DFT results

r²SCAN predicts that Sn on Si's site next to Te on Si's site in diamond cubic Si [Fd-3m] (in its lowest form at each charge) has a transition level ε(+1/+2) measured from the VBM of 0.43 eV, a pressure coefficient of the energy separation from the VBM up to the (+2/+1) level of -9 meV/GPa and a pressure coefficient of the (+2/+1) transition level relative to the conduction band, as depth below the CBM of -9 meV/GPa.
r²SCAN gives a Zn atom (bonded to 4 O and 1 H; to 5 O without the defect; 1.88 Å from the defect) at an O vacancy with one H 3.5 Å away (charge -1; as H on metal; the missing O was bonded to 1 Ga and 3 Zn; the metals nearest to the vacant site are Zn at 1.5 Å, Ga at 1.7 Å, Zn at 2.0 Å, In at 3.3 Å and Ga at 3.5 Å) in amorphous In-Ga-Zn-O (In:Ga:Zn = 3:2:1) (remark: such values missed their lab check; a learned potential made the glass; metals trap two of the electrons, and in HSE06 such forms are almost never as stable as charge +1) an electric quadrupole interaction constant C_Q(⁶⁷Zn) of -13.8 MHz and a quadrupole asymmetry parameter η of 0.78.
r2SCAN+rVV10 gives the band of the bend of OH bonded to two Al (mixed with the Al-O stretch of OH bonded to two Al; the 3rd highest in wavenumber of 3 such; one mode per cell) at the reacting site after the step Ru(chd)(CO)3 → Ru(chd)(CO)2* + CO (chd = 1,3-cyclohexadiene) on (0001)-oriented α-Al2O3 with a hydroxylated surface (15.3 bridging OH sites/nm²) (cell area 1.4 nm²) (remark: the product may have lower forms; less sure, as it couples to atoms that were held) a share of the assigned vibration in the band of 41 %.
LDA on PBEsol geometries gives randomly placed Cl atoms on Si sites in RhSi [Pnma] (6.0 per 100 lattice sites, or 12% of the Si sites) (remark: a cell changed shape, which a film might not allow) a N(EF) of 0.32 states/(eV atom).
detailed balance with unit sticking on RPBE//rev-vdW-DF2 gives cyclo[CH2CH2CH2CHCH]/NiAl(100) adsorption system (Al-terminated surface) (remark: the same calculation in rev-vdW-DF2 missed its lab check on binding energies) a log10 of the desorption rate constant in s⁻¹ at 200 °C of 8.9, a log10 of the desorption rate constant in s⁻¹ at 300 °C of 10.4 and a log10 of the desorption rate constant in s⁻¹ at 400 °C of 11.5.
harmonic transition-state theory on r2SCAN+rVV10//rev-vdW-DF2 gives the reaction Ir(acac)(CO)2* → Ir(CH3C(O)CHC(CH2)O)(CO)2* + H* on Ir(100) (acac: acetylacetonate) (remark: the same calculation in rev-vdW-DF2 missed its lab check on barriers; it probably has a faster way to split) a lg(k_fwd/s⁻¹) at 200 °C of 8.4, a lg(k_fwd/s⁻¹) at 300 °C of 9.1, a lg(k_fwd/s⁻¹) at 400 °C of 9.7, a log10(k_rev/s⁻¹) at 300 °C, per site at unit coverages of -1.1 and a log10 of the reactive uptake coefficient per gas-surface collision at T = 300 °C of 0.0.
r2SCAN+rVV10 predicts that InMe3 adsorbed on graphite(0001) (coverage 0.77 × 10¹⁴ cm⁻², molecular state) has a Bader net charge on the adsorbed molecule or its fragments of 0.00 e and a work function change upon adsorption of 0.14 eV.
DD-PBE0 predicts that a-In-Si-O (In:Si = 14:1) containing an H_i defect (number of atoms: 152, sample index: 2, Fermi level: CBM, reference: ½H2) (remark: a learned potential made the glass; not checked against measurements; includes a lasting rearrangement of the glass) has a formation energy E_f at the most favorable site for OH with two neighboring trapped electrons at charge -1 of -0.12 eV.